Computed values

α-quartz SiO2 (No. 154), C–As defect pair (C_Si–As_Si), charge 0, spin 1/2, about C1 symmetry by DD-PBE0 on HSE06 geometries (remark: this charge is never the stable one) => sum of As atomic spin populations 0.39 electrons, sum of C atomic spin populations 0.00 electrons, sum of O atomic spin populations 0.60 electrons, sum of Si atomic spin populations 0.01 electrons